When ilmenite AgNbO3 (R-3 symmetry, under stress-free conditions) is calculated with HSE06 on r2SCAN+rVV10 geometries (remark: not checked against measurements; the ilmenite-type cell's phonons weren't tested), the calculated band gap is 4.0 eV.
When barium-doped tetragonal ZrO2 (space group P42/nmc) with Ba on 3.12% of its cation sites and compensating vacancies on 1.56% of its O sites (-3% biaxial strain relative to the polar phase's (111) plane, lowest-energy orientation for this phase, one Zr31BaO63 SQS cell) is calculated with LDA (remark: not checked against measurements; the tetragonal cell is distorted, and is tetragonal only on average), the calculated band gap (counting any defect levels) is 3.9 eV.